Simulation summary

SiO2 (amorphous, ordinary density, from bond switching), one NO molecule by PBE0-D3(BJ) on r2SCAN+rVV10 geometries (remark: not checked against measurements; the glass is a bond-switching model; the search can miss sites where the gas takes an electron or reacts; in some cells one of the path's saddles is unconfirmed, so the barrier may be too low) → median permeation activation energy E_P (5 cells, maximum along the most favorable pathway through the glass, measured from the free gas) 0.57 eV, median E_a for diffusion (highest transition state on the easiest route through the glass vs. the most stable site, n = 5 cells) 0.82 eV
amorphous Y2O3, one He atom by r2SCAN+rVV10 (remark: not checked against measurements; a learned potential made the glass; in some cells counted from a lower form of the glass) → median permeation activation energy E_P (5 cells, maximum along the most favorable pathway through the glass, measured from the free gas) 1.40 eV, E_top − E_gas for permeation, ZPE included (highest point of the easiest path through the glass above the free-gas level, 5-cell median) 1.49 eV, median E_a for diffusion (highest transition state on the easiest route through the glass vs. the most stable site, n = 5 cells) 1.13 eV, ZPE-corrected E_a for diffusion (energy maximum on the lowest-barrier route through the amorphous solid, relative to the deepest site, median of 5 cells) 1.16 eV
HfAl2O5 glass, one H2 molecule, at the migration bottleneck of one glass model, centred 1.61 Å from the nearest atom before gas insertion, tightest contact 1.74 Å from guest H to host O by r2SCAN on r2SCAN+rVV10 geometries (remark: not checked against measurements; a learned potential made the glass; bonds of the glass change; for the intact gas, which may also react with the glass; one of the path's saddles is unconfirmed, so the barrier may be too low) → permeation barrier (highest point on the lowest-barrier path through the glass, relative to the free gas) 2.37 eV, energy barrier for diffusion along the easiest path through the glass (highest point minus lowest-energy site) 2.01 eV
borosilicate glass with four B to 15 Si (modelled as Si30B8O72), one He atom by r2SCAN on r2SCAN+rVV10 geometries (remark: not checked against measurements; the glass is a bond-switching model) → median permeation activation energy E_P (5 cells, maximum along the most favorable pathway through the glass, measured from the free gas) 0.25 eV, median E_a for diffusion (highest transition state on the easiest route through the glass vs. the most stable site, n = 5 cells) 0.26 eV